Computed values

low-density non-crystalline InGaZnO₄ (mass density 5.53 g/cm³), In atom (bonded to 5 O; 3.76 Å from the defect) at interstitial H (charge -1; as H on metal; nearest metals Ga at 1.5 Å, Ga at 2.5 Å, Zn at 2.8 Å, Ga at 3.3 Å and Ga at 3.4 Å) by HSE06 on r2SCAN geometries (remark: such values missed their lab check, which had only other elements; a learned potential made the glass; usually not the lowest form at this charge; includes a lasting rearrangement of the glass) → quadrupole coupling C_Q of ¹¹⁵In 175 MHz